Formula  Space group  Case  Functional  Remark  Result
ZnMgSe2  P-4m2  interstitial Pd atom (Pd(i)), ordered alloy  r2SCAN+rVV10  -  minimum Pd–Zn interatomic distance in charge state +1 2.62 Å
H2O adsorbate on Rh(111) precovered with acetylacetonate (acac) at an areal density of 1.9 nm⁻²  -  1.57 nm² cell, acac: acetylacetonate  r2SCAN+rVV10//rev-vdW-DF2  the same calculation in rev-vdW-DF2 missed its lab check on clean surfaces; the slab's lower magnetic state isn't used  ΔE_ads (negative for stable adsorption) -0.96 eV
monoclinic Ga2O3 (β phase, C2/m) with a substitutional Ta density of 9.5×10²⁰/cm³ (2.5% of the Ga lattice sites)  -  periodic neutral impurity centers of C_1h symmetry, 6 O in the first coordination shell, pristine r2SCAN lattice vectors, non-SOC calculation  LAK on r2SCAN geometries  not checked against measurements; one dopant per cell can't show mixed charge states  number of delocalised electrons contributed per dopant 1
bare β-Si3N4(10-10)  -  C atom (bonded to H, 2 C and Ru; one of 10 alike) of intact adsorbed RuCp2, coverage 0.76 per nm²  r2SCAN on r2SCAN+rVV10 geometries  -  net Bader charge of the carbon atom in the ground state -0.16 e; Bader charge on C in the core-hole state, including the charge of the hole -1.24 e; extra electrons in the adsorbate's Bader volumes with the core hole relative to the ground state (overestimate of charge transfer) 0.21; spread of initial-state C 1s binding-energy shifts over like sites (maximum minus minimum) 0.60 eV
hydroxylated α-cristobalite SiO2(101) (single silanols, 4.9 OH/nm²)  -  band of the Si-O stretch of O bonded to Hf and Si (mixed with the Hf-O stretch of O bonded to Hf and Si; one mode per cell) at the reacting site before the step O-HfCl2(OH)* + H2O → O-HfCl(OH)2* + HCl (earlier: HfCl4 binds at O-H and loses Cl as HCl, then H2O replaces the grafted group's Cl with OH, releasing HCl), simulation cell of 1.6 nm²  GGA-PBEsol  not checked against measurements  infrared intensity per cell for polarization perpendicular to the surface 7.7 km/mol
amorphous 3:1:1 indium-gallium-zinc oxide  -  O atom (bonded to 3 In and 1 Zn; 2.71 Å from the defect) at an O vacancy (charge +2; the missing O was bonded to 3 In and 1 Zn; nearest metals In at 2.2 Å, In at 2.4 Å, Zn at 2.7 Å, In at 2.7 Å and Zn at 2.9 Å)  r²SCAN  not checked against measurements; a learned potential made the glass; without the cell's charged background, about 0.2 eV higher per unit of positive charge; with the core hole its sign may differ  initial-state O 1s core-level shift (CLS) from the mean O binding energy in the defect-free film 1.00 eV; defect-induced initial-state shift in the O 1s binding energy of the same atom 0.47 eV
reaction Ti(N(CH3)2)3Cp(g) + 2 SiHCl3(g) + 8 H2(g) → TiSi2(s) + 3 HCN(g) + 8 CH4(g) + 6 HCl(g)  -  -  ωB97M(2) with measured sublimation enthalpies and rev-vdW-DF2's formation energy of the solid  the same calculation in ωB97M-V missed its lab check  enthalpy change of the reaction at 298 K 1.87 eV
ZnSe  F-43m  mode I cleavage on (111), cleavage between adjacent Zn and Se planes spaced 2.45 Å apart  r²SCAN  -  tensile stress across the cleavage plane when rigidly opened by 1.4 Å 9.55 GPa; tensile stress across the cleavage plane when rigidly opened by 1.9 Å 5.93 GPa; tensile stress across the cleavage plane when rigidly opened by 2.6 Å 2.81 GPa; tensile stress across the cleavage plane when rigidly opened by 3.6 Å 0.94 GPa